DFT results

According to GGA-PBEsol, Co_Cu in AuCu2Zn [Pmmm] (1 out of 16) has a N(E) within ~0.4 eV of EF of 0.362 states/eV per atom, a spin polarization near the Fermi level of -15.50 %, a M_tot per cell of 0.855 Bohr magnetons and a maximum local spin moment of 0.966 Bohr magnetons.
At the r2SCAN+D3(BJ) level, Sb substituting for Ti in HfTiS2Se2 [P2/m] (1 in 4) shows a N(E) within ~0.4 eV of EF of 0.203 states/eV per atom.
At the GGA-PBEsol level, La_Ca in CaF6Rh [R-3] (1 out of 4) shows a N(E) within ~0.4 eV of EF of 0.647 states/eV per atom, a spin polarization near the Fermi level of -47.00 %, a M_tot per cell of 3 Bohr magnetons and a maximum local spin moment of 0.540 Bohr magnetons.
At the r²SCAN level, neutral V_S in Ag3CrS4 [I-42m] (32-atom simulation cell) shows a N(E) within ~0.4 eV of EF of 0.383 states/eV per atom and a spin polarization near the Fermi level of 62.95 %.
According to HISS, zirconium tritelluride (ZrTe3) [P2_1/m] has a N(E) within ~0.4 eV of EF of 0.190 states/eV per atom.
According to DFT-LDA, Al4NbNi2Ta [Cm] has a N(E) within ~0.4 eV of EF of 0.748 states/eV per atom.
At the GAM level, NbOZr3 [R-3m] shows a N(E) within ~0.4 eV of EF of 0.794 states/eV per atom.
At the AM05 level, Te_B in B2V3 [P4/mbm] (1 out of 12) shows a N(E) within ~0.4 eV of EF of 0.434 states/eV per atom.